{"compound": "B2Co5Nb3", "space_group": "P4/mbm", "method": "DFT-r2SCAN", "density ρ [g/cm3]": 8.53, "ΔE vs. competing phases [meV per atom]": 56, "E_coh [eV per atom]": 5.84, "total density of states (TDOS) at EF [per eV per atom]": 0.57}
{"compound": "CsCoCl4", "space_group": "P21/c", "method": "r²SCAN+U+rVV10", "density ρ [g/cm3]": 3.39, "ΔE vs. competing phases [meV per atom]": 118}